{"compound": "Sc3Hf4Zr4", "space_group": "Immm, no. 71", "system": "(001) face, 17.4 Å thick layer", "method": "DFT (PBEsol)", "computed band gap [eV]": 0.00}
{"compound": "ordered Ta0.125Nb0.875", "space_group": "I4/mmm, no. 139", "method": "DFT (PBEsol)", "lowest optical phonon at the zone centre (negative if imaginary) [cm⁻¹]": 100.8}
{"compound": "SrMg5O6", "space_group": "C2/m, no. 12", "method": "SevenNet-l3i5+D3(BJ) (machine-learned potential)", "bulk modulus [GPa]": 130}
{"compound": "ordered Mg2.5Zn0.5Cu2", "space_group": "P4/mmm, no. 123", "method": "r2SCAN meta-GGA", "lattice constant a [Å]": 3.124, "lattice constant c [Å]": 15.92, "density [g/cm³]": 4.716, "mean distance to the nearest neighbour [Å]": 2.711, "shortest distance between two atoms [Å]": 2.699}
{"compound": "RbKZnGe", "space_group": "Amm2, no. 38", "system": "Pb_K center, 1/8 substitution", "method": "DFT (PBEsol)", "remark": "doubtful", "net spin moment of the cell [μB]": 0.499, "largest spin moment on one atom [μB]": 0.108}
{"compound": "SbAsTe3", "space_group": "Pnma", "system": "sheet, 3 layers", "method": "r2SCAN+D3(BJ)", "cleavage energy [J/m2]": 0.39}
{"compound": "Al7P3As3Sb", "space_group": "Imm2", "system": "neutral P vacancy (site 1 of 3), 28-atom cell", "method": "optB88-vdW", "computed gap between filled and empty levels [eV]": 0.000}
{"compound": "Ca2TiIr3", "space_group": "P63/mmc, no. 194", "system": "neutral V_Ti center, simulation box of 36 atoms", "method": "DFT (PBEsol)", "density of states within about 0.4 eV of the Fermi level [states/eV per atom]": 0.713}
{"compound": "Sr2TeBr2", "space_group": "R-3m, no. 166", "system": "atomically thin sheet, 1-layer slab", "method": "HSE06+D3", "electron affinity [eV]": 2.65}
{"compound": "SrCa3Mg", "space_group": "Pm-3m, no. 221", "system": "Li_Mg center, 1/6 substitution", "method": "r2SCAN meta-GGA", "density of states within about 0.4 eV of the Fermi level [states/eV per atom]": 1.003}
{"compound": "damiaoite (PtIn2)", "method": "TM", "density of states within about 0.4 eV of the Fermi level [states/eV per atom]": 0.389}
{"compound": "Fe8Si", "space_group": "I4/mmm", "system": "(110) surface, 10.3 Å film", "method": "vdW-DF-cx", "work function [eV]": 4.63}
{"compound": "La3RuIn", "system": "(10-10) film, about 13 Å thick (on the ordered crystal's own axes), with Lu for the outermost La", "method": "DFT (PBEsol)", "density of states within about 0.2 eV of the Fermi level [states/eV per atom]": 0.858}
{"compound": "AlBNP", "space_group": "P3m1, no. 156", "system": "(11-20) face, 7.9 Å thick layer", "method": "DFT (PBEsol)", "ionization energy [eV]": 5.23}
{"compound": "BaZnGa", "space_group": "P63/mmc, no. 194", "method": "r2SCAN+SOC", "energy of formation [eV/atom]": -0.37}
{"compound": "LaLu3Co2Sn5", "space_group": "Cm, no. 8", "method": "r2SCAN meta-GGA", "energy of formation [eV/atom]": -0.53}